DFT results

YZrGa₄ in #119, (001) facet; RPBE; N adsorption energy (RPBE): -0.94 eV
Fe₂Ni₆P in #65, (010) facet; RPBE (remark: relaxed again to a volume 12% larger than its try's); N adsorption energy (RPBE): -0.13 eV; O adsorption energy (RPBE): 0.50 eV; nitrogen adsorption energy minus oxygen adsorption energy calculated with the RPBE functional: -0.64 eV
MoAlGe in Fdd2, (010) surface, slab: large; RPBE; N adsorption energy (RPBE): -0.66 eV
YCoGa in #62, (101) facet; RPBE; N adsorption energy (RPBE): -0.91 eV
La₄Ir₁₁ in #164, (101̄1) facet, slab: large; RPBE; N adsorption energy (RPBE): -1.04 eV; O adsorption energy (RPBE): -0.66 eV; nitrogen adsorption energy minus oxygen adsorption energy calculated with the RPBE functional: -0.38 eV
Ba5As3 in P63/mcm, (0001) surface; RPBE (remark: relaxed again to a volume 8% larger than its try's); N adsorption energy (RPBE): 0.30 eV
UHf3C4 in I-43m, (100) surface; RPBE; N adsorption energy (RPBE): -0.66 eV
Sc₆Ge₂CSe₃ in #12; RPBE; N adsorption energy (RPBE): -1.05 eV